Task: estimate the AM05 result for an I_Te center (next to 1 Ag and 2 In) in AgIn5Te8 in P-42m (sublattice concentration 1/16) (remark: doubtful: it includes the strain energy of another functional's geometry).
Answer: substitution energy E_sub 0.20 eV

Q: What does PET-OMat-S (machine-learned potential) give for a Hf_Zr center in ZrNi2Al5 in C2/m (sublattice concentration 1/4)?
A: The substitution energy E_sub is 0.38 eV.